Calculations on Fe_i (intralayer) in free-standing monolayer 2H-WS2 with HSE (remark: the same atoms are lower as another defect; may be a broken-symmetry spin state; such sites, shapes and spins missed their lab check) yield a spin magnetic moment per supercell, charge state 0 of 0.0 μB.